DFT results

* La2Mg12In7 (P-3, #147): DFT (r2SCAN) states at the Fermi level 0.40 per eV per atom
* Pb3ZrF10 (Cmcm, #63): DFT (r2SCAN) field gradient Vzz (Zr) -7.52 ×10²¹ V/m², field gradient's asymmetry (Zr) 0.85, quadrupole coupling size (Zr) 32.0 MHz, highest NQR line (Zr) 8.68 MHz
* Cs2NiTe2 (Immm): hybrid DFT (HSE06) computed least direct gap 2.39 eV, computed band gap with spin-orbit coupling 1.48 eV, computed least direct gap with spin-orbit coupling 2.35 eV
* CsKFe2Br8 (P-1): r²SCAN+U+rVV10 mean electron effective mass 35.00 electron masses
* K2EuGeSe5 (P2_1/c, #14): r²SCAN+rVV10 other spins edge below the valence band top 1.89 eV, other spins edge above the conduction band bottom 0.02 eV
* Hf3Ir2AuAl3 (P-62m, #189): DFT (r2SCAN) elastic constant (C11) 296 GPa, elastic constant (C12) 118 GPa, elastic constant (C13) 133 GPa, elastic constant (C33) 223 GPa, elastic constant (C44) 107 GPa
* YAgSnS3 (Pnma, #62): DFT (r2SCAN) electron mass (along b) 0.43 m_e, electron mass (along c) 1.2 m_e, electron mass (along a) 1.3 m_e
* Rb3Ac2ScTe6 (C2/m, #12): r²SCAN+rVV10 energy above hull 30 meV/atom, cohesive energy 4.09 eV/atom, density 5.27 g/cm³, formation energy with spin-orbit coupling -1.630 eV/atom
* Ba2Ag3Ge (Pmm2, #25): DFT (r2SCAN) interband ε2 (0.5 eV) 26, interband ε2 (0.75 eV) 22, interband ε2 (1 eV) 26, interband ε2 (1.25 eV) 19, interband ε2 (1.5 eV) 20, interband ε2 (2 eV) 13
* CsCaCuCl4 (P2_1/m, #11): r²SCAN+rVV10 volume 26.6 Å³ per atom
* Y(CO3)F (P-62m): DFT (r2SCAN) electrons per atom (filled shells, Y 4d) 1.0, band centre from the valence band top (filled shells, Y 4d) -4.35 eV, electrons per atom (filled shells, C 2p) 1.4, band centre from the valence band top (filled shells, C 2p) -6.24 eV, electrons per atom (filled shells, O 2p) 4.7, band centre from the valence band top (filled shells, O 2p) -3.35 eV
* CaAgTeF (P4/nmm, #129): DFT (r2SCAN) mean electron effective mass 0.29 electron masses